| Formula | Space group | Method | Result |
|---|---|---|---|
| Sr2CuAtO6 | I4/m | r2SCAN+U | magnetic moment per atom 0.00 Bohr magnetons per atom |
| tetragonal CaAl$_{2}$Te$_{4}$ | I422, no. 97 | r2SCAN+rVV10 | stiffness matrix element C$_{11}$ 37.6 GPa; stiffness matrix element C$_{12}$ 29.4 GPa; stiffness matrix element C$_{13}$ 17.2 GPa; stiffness matrix element C$_{33}$ 88.4 GPa; stiffness matrix element C$_{44}$ 21.7 GPa; stiffness matrix element C$_{66}$ 19.1 GPa |
| triclinic Au$_{5}$Zn$_{5}$Ga$_{2}$ | P$\bar{1}$, no. 2 | DFT (r2SCAN) | EFG tensor eigenvalue V$_{zz}$ for Ga -3.78 ×10²¹ V/m²; Ga-site field-gradient asymmetry parameter 0.87; size of the Ga NMR quadrupolar coupling C$_{Q}$ 15.6 MHz; maximum gallium nuclear quadrupole resonance (NQR) frequency 8.75 MHz |
| CaInGaF6 | P312 | DFT (r2SCAN) | mean Ca Bader volume 12.2 Å3; mean In Bader volume 31.1 Å3; mean Ga Bader volume 6.5 Å3; mean F Bader volume 16.9 Å3 |
| Mg2Mn3AlS8 | C2/m | DFT (r2SCAN) | unscreened plasma frequency 1.62 eV; Fermi velocity v$_{F}$ (rms) 3.15 ×10⁵ m/s; λ × ρ$_{0}$ 62.4 ×10⁻¹⁶ Ω m²; minimum unscreened plasma frequency 1.43 eV; ħω_p (max) 1.89 eV; product of bulk resistivity and mean free path (ρ$_{0λ}$) along the optimal axis 43.6 ×10⁻¹⁶ Ω m² |
| Ag2(HF)2(HF2)F2 | C2/c | r2SCAN shifted to the HSE06 gap | index of refraction along b at a wavelength of 589 nm 0.69; 589 nm refractive index along an indicatrix axis inclined at 6° to a 1.28; refractive index at 589 nm nearly normal to the ab plane 1.60 |
| monoclinic Ca$_{4}$Sn$_{5}$Ge$_{2}$ | P2/m, no. 10 | DFT (r2SCAN) | EFG tensor eigenvalue V$_{zz}$ for Ge -10.3 ×10²¹ V/m²; Ge-site field-gradient asymmetry parameter 0.24; size of the Ge NMR quadrupolar coupling C$_{Q}$ 48.9 MHz; maximum germanium nuclear quadrupole resonance (NQR) frequency 8.11 MHz |
| trigonal Ba$_{2}$CuTaS$_{6}$ | P$\bar{3}$m1, no. 164 | DFT (r2SCAN) | D$_{calc}$ 5.19 g/cm3 |